Simulation summary

crystal; symmetry; case; method; remark; result
ordered Mg0.5Zn0.5Se; P-4m2; Si incorporated on the Mg sublattice, an ordered alloy; r²SCAN+rVV10 with HSE06 band edges; a further charge may be stable; "highest stable defect charge state 2 e; q_min (lowest stable charge state) 0.00 e"
ordered Hf0.5Zr0.5O2; P-1; Sr incorporated on the Hf sublattice, an ordered alloy; HSE06; "a charge may not be stable; a further charge may be stable"; highest stable defect charge state 0.00 e